DFT results

C12H15ClN2O2S [P-1] by r2SCAN+rVV10 shifted to the HSE06 gap → index of refraction at 25° to the a-axis for a wavelength of 589 nm 1.69, n(589 nm) at 23° from the b axis 1.81, refractive index at 35° from [001] at a wavelength of 589 nm 1.88